{"compound": "Y4RhSe3", "space_group": "Cmcm", "method": "DFT (r2SCAN)", "density [g/cm³]": 5.81, "energy above competing phases [meV/atom]": 152, "cohesive energy [eV/atom]": 5.31, "states at Fermi level [per eV per atom]": 0.44}
{"compound": "Rh3Pd2Be3", "space_group": "P4/mmm", "method": "DFT (LDA)", "bulk modulus [GPa]": 239}
{"compound": "LiInSeS", "space_group": "C2/m", "method": "r2SCAN+rVV10", "volume [Å³ per atom]": 23.9}
{"compound": "Ba3Fe2O8", "space_group": "C2/m", "method": "r2SCAN+U", "bulk modulus [GPa]": 75}
{"compound": "Be3Ga2Si6O18", "space_group": "P6/mcc", "method": "DFT-PBEsol", "bulk modulus [GPa]": 173}
{"compound": "Ni15O16", "space_group": "I4/mmm", "method": "r2SCAN+U", "net moment [μB per atom]": 0.00}
{"compound": "CaCoGe3", "space_group": "Pm-3n", "method": "DFT (r2SCAN)", "volume [Å³ per atom]": 17.0}
{"compound": "La16Al7N12", "space_group": "P-3m1", "method": "DFT (LDA)", "energy of formation [eV per atom]": -1.15}